Calculated properties

reaction Ru(CH3)Cp(CO)2* → RuCp(CO)2* + CH3* on Ru(0001) precovered with 6.3 CH3 per nm², 1.59 nm² surface supercell
functional: optB88-vdW//rev-vdW-DF2
remark: the same calculation in rev-vdW-DF2 missed its lab check on clean surfaces' barriers; the layer rearranges into a higher form than its reference, and a lower one may exist; the search may have missed a lower arrangement of the layer
activation barrier from the adsorbed reactant: 0.87 eV
energy of the transition state less that on the clean surface, both relative to the gas: 1.69 eV

lone W adatom on the Ir-alloyed Ta(110) surface, with Ir in 25% of top-layer sites
functional: r2SCAN+rVV10
remark: not checked against measurements; the added element's arrangement is assumed
hopping diffusion barrier in the easiest direction: 1.931 eV
barrier for exchange with a surface atom: 1.296 eV